{"compound": "hcp aluminum", "system": "(10-10) surface plane, 7.4 Å thick film", "method": "revPBE+D3(BJ)", "WF [eV]": 4.05, "measured": "Al (Fm-3m): work function 4.41 eV"}
{"compound": "WSiC2", "space_group": "Pmn21, #31", "system": "(010) surface plane, 13.3 Å thick film", "method": "DFT-PBEsol", "WF [eV]": 4.48}